DFT results

Q: What does r2SCAN meta-GGA give for migration of scandium in the plane of the coincidence interface between Rh(111) and the Ti-terminated (111) face of TiN (16:13 supercell match, relative rotation 13.9°, with the strain (-0.4% and -0.4%) applied to TiN) (remark: this method missed its lab check; an idealized interface; metastable, as the host can rebuild around the defect)?
A: The E(Sc_Rh + V_Rh pair) − E(most stable Sc state there) is 1.30 eV.